Simulation summary

PBEsol gives orthorhombic CrTiHfN₃ (space group Imm2, no. 44) a D(E) averaged from about 0.2 eV below to about 0.2 eV above E_F of 0.355 states/eV per atom, a spin polarization near the Fermi level of -17.42 % and a max. atomic spin moment m_s of 2.127 μB.
Measurements on undoped Si3N4 (amorphous) find a band gap of 5.0 eV (298 K). PBEsol+D3(BJ) predicts that a neutral vacancy on the N sublattice in willemite-II silicon nitride (28-atom host supercell) has a calculated max. energy gap near E_F of 1.800 eV and a calculated gap between the highest occupied and lowest unoccupied levels of 0.000 eV.